Simulation summary

Task: estimate the r²SCAN result for an O atom (bonded to 3 In and 1 Ga; 3.85 Å from the defect) at interstitial H (charge +1; as a hydroxyl; nearest metals Ga at 2.3 Å, Ga at 2.4 Å, In at 2.6 Å, Ga at 3.0 Å and Ga at 3.0 Å) in amorphous InGaZnO4 (cooled at 3 K/ps) (remark: such values missed their lab check; a learned potential made the glass).
Answer: quadrupole coupling C_Q of ¹⁷O 4.27 MHz and field-gradient asymmetry η 0.43